PBEsol predicts that ZnVTi2 (No. 123) has a lowest zone-center optical phonon frequency (negative if imaginary) of 167.4 1/cm.

HSE12s+SOC predicts that Au2LiSi (No. 225) has a lowest zone-center optical phonon frequency (negative if imaginary) of 72.17 1/cm.